{"formula": "AlN (space group P63mc) doped with 3.0×10²¹ cm⁻³ Sn (6.25% of the Al sublattice)", "case": "periodically doped with neutral impurities, r2SCAN cell parameters from before doping, excluding SOC", "xc": "r2SCAN", "remark": "not checked against measurements; its carriers are neither clearly free nor bound", "mean energy of the majority-spin Sn p level in the conduction band (above the valence band edge) [eV]": 5.44, "bottom of the majority-spin Sn p level in the conduction band (above the valence band edge) [eV]": 5.00, "top of the majority-spin Sn p level in the conduction band (above the valence band edge) [eV]": 6.08, "filling of the majority-spin Sn p level in the conduction band [%]": 0.0, "share on Sn of the majority-spin Sn p level in the conduction band [%]": 33}